Calculated properties

compound, space group, system, method, remark, result
pristine In–O bond near the a-SiO2/a-InGaZnO4 interface (structural model 2), -, "0.4 Å into the amorphous SiO2 from interface 1, total charge 0, reaction: In-O + NH3 → In-NH2 + H-O", DFT (r2SCAN), "one path at one site in one model; the bonds that change differ from those named; may include a change elsewhere in the stack; only H's modes are counted, with one too many at the saddle; not checked against measurements", "ΔE_ZPE‡ (forward, H) -0.032 eV; ZPE correction to the forward barrier (D) -0.023 eV; zero-point energy correction to the reverse barrier for hydrogen -0.008 eV; zero-point energy correction to the reverse barrier for deuterium -0.005 eV; zero-point energy of the products minus that of the reactants, with hydrogen -0.025 eV; zero-point vibrational energy (ZPVE) correction to the energy of reaction, deuterium case -0.017 eV"
clean Cu(111) surface, -, "reaction Hf(NMe2)4 → Hf(NMe2)3* + NMe2* (Hf(NMe2)4 = tetrakis(dimethylamido)hafnium) at a full inhibitor layer of 1,3-dimethylimidazol-2-ylidene (bound by IMe → C5H7N2* + ½ H2; 3.4 per nm²), less one molecule per cell,, 1.48 nm² cell", r2SCAN+rVV10, "the inhibitors move aside, over an unknown barrier", transition-state Hf–N distance (reacting atoms) 2.77 Å; transition-state N–Cu distance (reacting atoms) 2.12 Å
gaseous TiCl(NH2), -, name: amidochlorotitanium, binary-encounter-Bethe (BEB) theory on Hartree-Fock orbitals with an ωB97M-V threshold, not checked against measurements; Hartree-Fock's electronic state may differ from DFT's, total electron ionization cross section at 8 eV 0.0526 Å²; total electron ionization cross section at 10 eV 0.235 Å²; total electron ionization cross section at 12 eV 0.605 Å²; total electron ionization cross section at 15 eV 1.99 Å²; total electron ionization cross section at 20 eV 4.23 Å²; total electron ionization cross section at 30 eV 7.02 Å²
dimer-reconstructed Si(100)-(2×1) surface with each dimer atom capped by one Br, -, "etch step (*Si)SiBr3 + *Si-Br → *Si-*Si + SiBr4(g), where the two that stay were already bonded before the step (SiBr4 leaving, with a neighbour's Br; once the site has reacted with 2 HBr), 1.18 nm² cell", r2SCAN+rVV10, this method missed its lab check on barriers; includes the strain of a crowded layer, "kinetic barrier 0.65 eV; reverse activation barrier relative to the adsorbed products 0.67 eV; overall barrier height with desorption, max(Ej − Ei) for state j after state i 0.65 eV"
zinc-blende SiGe, F-43m, "C on Si's site next to a vacancy of Si, an ordered alloy, charge +1, spin 1/2, about Cs symmetry, nucleus: Ge with 1 C at 2.07 Å and 2 Si at 2.47 Å, with the most spin", PBEsol on HSE06 geometries, sensitive to the k-mesh, atomic spin population (Voronoi partitioning) 0.235 electrons
amorphous In-Ga-O with In:Ga = 2:1, -, "In atom (bonded to 6 O; to 7 O without the defect; 2.39 Å from the defect) at an O vacancy (charge +2; the missing O was bonded to 3 In and 1 Ga; nearest metals Ga at 2.1 Å, In at 2.4 Å, In at 2.6 Å, Ga at 3.2 Å and In at 3.3 Å)", DFT (r2SCAN), "not checked against measurements; a learned potential made the glass; without the cell's charged background, about 0.2 eV higher per unit of positive charge; with the core hole its sign may differ", initial-state In 1s core-level binding energy shift relative to the In average in the defect-free film 0.03 eV; initial-state In 1s core-level binding energy shift relative to the same atom in the defect-free structure 0.01 eV
product complex of the gas-phase reaction Hf(CH3O)3Cp + HOSiH2OSiH2OH → Hf(OSiH2OSiH2OH)(CH3O)3 + CpH, -, singlet; path: direct proton transfer from the second OH; second reactant: a molecular model of a pair of neighbouring silanols; surface modeled: silica, ωB97X-D3(BJ), -, "entropy minus the summed entropies of the isolated reactants, all at 1 bar and 298 K -197.8 J/(mol K); length of the extra hafnium-oxygen bond connecting the two reaction partners 2.39 Å; order of the additional hafnium-oxygen bond between the two reacting species from Mayer analysis 0.27; Hirshfeld fragment charge (first reactant) 0.17 e"
amorphous InGaZnO4 with a low mass density of 5.24 g cm⁻³, -, "O atom (bonded to 1 In, 1 Ga and 1 Zn; 2.83 Å from the defect) at interstitial H (charge -1; as a hydroxyl; nearest metals Zn at 2.6 Å, In at 2.7 Å, In at 2.7 Å, Ga at 3.0 Å and Ga at 3.3 Å)", DFT (r2SCAN), "such values missed their lab check; a learned potential made the glass; metals trap two of the electrons, and in HSE06 such forms are almost never as stable as charge +1; includes a lasting rearrangement of the glass", ¹⁷O NMR quadrupolar coupling parameter C_Q 5.74 MHz; quadrupole asymmetry parameter η 0.10
aqueous-phase Si-N cleavage by HF + HCl in Si(OH)3-NH2 (SiN cluster model), -, "3 further explicit waters, etchant at 1 mol/L, its parts already together, associative path", ωB97M-V/C-PCM//B3LYP-D4, this method missed its lab check; ωB97M-V's Si-N barriers are far below those from measured etch rates, ΔG‡ at 25 °C (maximum rise in G from the reactants or any prior on- or off-path minimum) 19.8 kJ/mol; log10 of the per-bond transition state theory rate in s⁻¹ at 25 °C with 1 M preformed etchant complex 9.3
clean Ru(0001) surface, -, "reaction Ru(chd)(CO)3 → C9H7O3Ru* + H* (by C-H scission; Ru(chd)(CO)3 = tricarbonyl(1,3-cyclohexadiene)ruthenium) at a full inhibitor layer of acetylacetone (enol) (bound by Hacac → C5H7O2* + ½ H2; 2.5 per nm²), 1.57 nm² cell", optB88-vdW//r2SCAN+rVV10, "not checked against measurements; the inhibitors move aside, over an unknown barrier", "apparent activation energy relative to the separated reactants 0.47 eV; activation barrier relative to the adsorbed state 1.37 eV; transition-state destabilization by the inhibitor (positive if raised), inhibited minus uninhibited surface at their respective best sites 2.60 eV; energy of the adsorbed products relative to the separated reactants 0.10 eV"
rutile SnO2, P42/mnm, "vacancy on O's site, neutral", HSE06 (partly with r2SCAN force constants) + T-matrix, not checked against measurements; a lower structure may have been missed; this charge state may not be the stable one, resonance frequency for phonon scattering 1.8 THz
gas-phase dissociation RhMeCl⁻ → RhCl + CH3⁻, -, -, ωB97M-V//ωB97X-D3(BJ), not checked against measurements, ΔE_diss(0 K) 4.14 eV
Dy2O3, Ia-3, interstitial Cl, r2SCAN with HSE06 band edges, a lower state may be missing; the guest may have taken a host atom's site, lowest stable charge state -1 e
clean W(110) surface, -, "reaction HfCpCl3 → Hf(C5H5)Cl2* + Cl* (HfCpCl3 = trichloro(cyclopentadienyl)hafnium) at a full inhibitor layer of butanethiol (bound by BuSH → C4H9* + S* + ½ H2; 2.7 per nm²), less one molecule per cell,, 1.48 nm² cell", optB88-vdW//r2SCAN+rVV10, not checked against measurements, apparent activation energy relative to the separated reactants -1.32 eV; activation barrier relative to the adsorbed state 0.33 eV; energy of the adsorbed products relative to the separated reactants -1.69 eV
gaseous Co(NMe2)2, -, name: bis(dimethylamido)cobalt, ωB97X-D3(BJ), -, stockholder (Hirshfeld) charge on Co 0.43 e; sum of Hirshfeld atomic charges within each NMe2 ligand -0.22 e; Hirshfeld spin density on Co 2.59; Hirshfeld spin on each dimethylamide ligand 0.20
amorphous In-Ga-Zn oxide (In:Ga:Zn = 3:1:1), -, "In atom (bonded to 6 O; 2.58 Å from the defect) at interstitial H (charge +1; as a hydroxyl; nearest metals Zn at 2.4 Å, In at 2.6 Å, Ga at 2.7 Å, In at 3.1 Å and In at 3.1 Å)", DFT (r2SCAN), "such values missed their lab check, which had only other elements; a learned potential made the glass", QCC C_Q for In-115 132 MHz; quadrupole asymmetry parameter η 0.78